Calculated properties

| Formula | Symmetry | System | Theory | Remark | Result |
|---|---|---|---|---|---|
| Si2ON2 (disilicon dinitride oxide) | Cmc21, No. 36 | phosphorus-for-oxygen substitution (PO) | r2SCAN with HSE06 band edges | such peaks were too low in GaN; this method missed its lab check on levels | emission peak if radiative (electron capture at charge 0) 2.58 eV |
| LuCu4Al8 | I4/mmm | r2SCAN structure | DFT-r2SCAN | - | ballistic conductance per area (across the (001) plane) 0.476 ×10¹⁵ S/m²; ballistic conductance per area (across the (100) plane) 0.418 ×10¹⁵ S/m²; ballistic conductance per area (across the (110) plane) 0.442 ×10¹⁵ S/m²; ballistic conductance per area (across the (101) plane) 0.456 ×10¹⁵ S/m²; ballistic conductance per area (across the (111) plane) 0.447 ×10¹⁵ S/m² |
| cyclo[CCH(O)CH2CH2CCHCH2CH]_ads → cyclo[CCH(O)CH2CH2CCHCHCH]_ads + H_ads at the rhodium (211) surface | - | - | harmonic transition-state theory on RPBE//rev-vdW-DF2 | - | log10 of the forward rate constant in s⁻¹ (200 °C) 8.3; log10 of the forward rate constant in s⁻¹ (300 °C) 9.2; log10 of the forward rate constant in s⁻¹ (400 °C) 9.7; log10 of the backward rate constant in s⁻¹ (300 °C, per site at unit coverages) 2.7 |
| gaseous CH3C(CH)CH3 | - | - | ωB97M-V//ωB97X-D3(BJ) | not checked against measurements | adiabatic ionization energy (the cation is rearranged) 6.93 eV |